Simulation summary

r2SCAN run on F at the (11-22)[1-100] symmetric tilt grain boundary in hcp Ru, substituting on the most compressed Ru site, one solute atom per 0.95 nm² (remark: this method missed its lab check) finished: segregation energy relative to a substitutional site in bulk Ru (negative = favorable segregation) = -0.23 eV